Simulation summary

Crystal  Symmetry  System  Method  Remark  Result
Ga2PSb  C2/m  -  DFT (r2SCAN)  -  DOS within ~0.2 eV of E<sub>F</sub> 0.396 states/eV per atom; average Fermi velocity 9.397 10⁵ m/s
MgRhCuGa  F-43m  on the lattice of MgRhPdGa  BEEF-vdW  -  DOS within ~0.2 eV of E<sub>F</sub> 0.448 states/eV per atom; average Fermi velocity 7.245 10⁵ m/s; direction-averaged Drude plasma frequency 6.987 eV; bulk resistivity × MFP, directional mean 8.134 10⁻¹⁶ Ω m²
Ti<sub>2</sub>VMoN<sub>2</sub>  Imm2  -  HISS+SOC  -  DOS within ~0.2 eV of E<sub>F</sub> 0.394 states/eV per atom
1T-tantalum diselenide  -  -2% uniaxial strain along [1-100]  rev-vdW-DF2  -  DOS within ~0.2 eV of E<sub>F</sub> 0.512 states/eV per atom; average Fermi velocity 5.338 10⁵ m/s; strain-induced change in total energy 3.752 meV atom⁻¹; uniaxial normal stress (compression negative) -2.679 GPa
Mo2Nb2CN3  Pmm2  on the lattice of Ta2Nb2CN3  MGGAC  -  DOS within ~0.2 eV of E<sub>F</sub> 0.294 states/eV per atom
Ti<sub>3</sub>Mo<sub>2</sub>Co  P4/mmm  -  LAK  -  DOS within ~0.2 eV of E<sub>F</sub> 0.999 states/eV per atom; spin polarization near E<sub>F</sub> -11.85 %; largest single-site spin moment (m<sub>max</sub>) 1.447 μB
Lu<sub>2</sub>AlSi<sub>2</sub>  Immm  -  r2SCAN+SOC  -  DOS within ~0.2 eV of E<sub>F</sub> 0.426 states/eV per atom
Sn<sub>4</sub>GeSi<sub>3</sub>  R3m  +2.25% shear strain between [1-100] and [0001]  DFT-PBEsol  doubtful  DOS within ~0.2 eV of E<sub>F</sub> 0.223 states/eV per atom
ReIr5  Cmmm  +3% biaxial strain in the (001) plane  DFT-PBEsol  -  DOS within ~0.2 eV of E<sub>F</sub> 0.808 states/eV per atom; strain-induced change in total energy 49.76 meV atom⁻¹; mean in-plane stress σ<sub>∥</sub> (positive = tensile) 17.89 GPa
Ba<sub>2</sub>AuCu<sub>2</sub>  R-3m  on the lattice of Ba2RhCu2  SOGGA  -  DOS within ~0.2 eV of E<sub>F</sub> 0.762 states/eV per atom
YbHgSn  P6<sub>3</sub>mc  -2% biaxial strain in the (0001) plane  optB86b-vdW  doubtful  DOS within ~0.2 eV of E<sub>F</sub> 0.173 states/eV per atom
Hf<sub>4</sub>N<sub>2</sub>AsSb  P-6m2  -  DFT-PBEsol  -  DOS within ~0.2 eV of E<sub>F</sub> 0.349 states/eV per atom; G<sub>Hill</sub> 82.59 GPa; E<sub>Hill</sub> 214.9 GPa; second-order elastic constant C<sub>11</sub> 242.7 GPa; second-order elastic constant C<sub>12</sub> 137.1 GPa; second-order elastic constant C<sub>13</sub> 142.7 GPa
Li<sub>4</sub>CaN<sub>2</sub>  R-3m  -  hybrid DFT (HSE06)  -  DOS within ~0.2 eV of E<sub>F</sub> 0.189 states/eV per atom
YCu<sub>3</sub>Ge  P4mm  on the lattice of YPt3Ge  hybrid DFT (HSE06)  -  DOS within ~0.2 eV of E<sub>F</sub> 0.491 states/eV per atom
nickel germanide  P6/mmm  -  AM05  -  DOS within ~0.2 eV of E<sub>F</sub> 0.642 states/eV per atom
Hf2WCu  P4/mmm  on the lattice of Ti2WCu  AM05  -  DOS within ~0.2 eV of E<sub>F</sub> 0.774 states/eV per atom; average Fermi velocity 4.537 10⁵ m/s